According to r2SCAN+rVV10, patronite vanadium tetrasulphide has a net spin moment of 0.00 μ_B/atom. At the r2SCAN+U level, Ca₂CuTeO₆ (space group P2₁/c) shows a calculated Eg^dir of 1.72 eV.